Q: What does ωB97M-V//ωB97X-D3(BJ) give for the gas-phase dissociation BBrI⁻ → BI + Br⁻ (remark: not checked against measurements)?
A: The dissociation energy at 0 K is 1.42 eV.

Q: What does ωB97M-V//ωB97X-D3(BJ) give for the dissociation of gaseous Si2H5Cl⁻ into SiH2Cl and SiH3⁻ (parent molecule: chlorodisilane) (remark: not checked against measurements)?
A: The dissociation energy at 0 K is 1.98 eV.

Q: What does ωB97M-V//ωB97X-D3(BJ) give for the dissociation of gaseous Si(CF3)4⁻ into Si(CF3)3 and CF3⁻ (remark: not checked against measurements)?
A: The dissociation energy at 0 K is 3.16 eV.

Q: What does ωB97M-V//ωB97X-D3(BJ) give for the gas-phase dissociation MoEtCl4⁺ (rearranged) → MoCl4⁺ + C2H5 (remark: not checked against measurements)?
A: The dissociation energy at 0 K is 2.14 eV.

Task: estimate the ωB97M-V//ωB97X-D3(BJ) result for the gas-phase dissociation GaMe(NCO)⁻ → Ga(NCO)⁻ + CH3 (remark: not checked against measurements).
Answer: dissociation energy at 0 K 2.56 eV

Task: estimate the ωB97M-V//ωB97X-D3(BJ) result for WI⁺ formation from gaseous WOI⁺ by neutral loss of O (remark: not checked against measurements).
Answer: dissociation energy at 0 K 6.78 eV

Q: What does ωB97M-V//ωB97X-D3(BJ) give for the gas-phase dissociation SnCl4(thf)⁺ (in loosely held pieces) → SnCl4 + THF⁺ (thf: tetrahydrofuran) (remark: not checked against measurements)?
A: The dissociation energy at 0 K is 0.34 eV.

Q: What does ωB97M-V//ωB97X-D3(BJ) give for the gas-phase dissociation Fe(CO)2(NO)⁺ → Fe(CO)(NO)⁺ + CO (remark: not checked against measurements; spin-contaminated; a ground state's spin is unsure)?
A: The dissociation energy at 0 K is 1.12 eV.

Q: What does ωB97M-V//ωB97X-D3(BJ) give for the gas-phase dissociation Ni(NMe2)2⁻ → Ni(NMe2)⁻ + NMe2 (remark: not checked against measurements; a ground state's spin is unsure)?
A: The dissociation energy at 0 K is 3.40 eV.

Task: estimate the ωB97M-V//ωB97X-D3(BJ) result for removal of one neutral chlorine atom from gaseous PtOCl2⁻ to leave PtOCl⁻ (remark: not checked against measurements).
Answer: dissociation energy at 0 K 2.40 eV

Task: estimate the ωB97M-V//ωB97X-D3(BJ) result for the gas-phase dissociation SiPhCl2⁻ → SiPhCl⁻ + Cl (remark: not checked against measurements).
Answer: dissociation energy at 0 K 4.50 eV

Task: estimate the ωB97M-V//ωB97X-D3(BJ) result for the splitting of InH(NH3)⁺ in vacuum into neutral InH and the NH3 cation (remark: not checked against measurements).
Answer: dissociation energy at 0 K 3.56 eV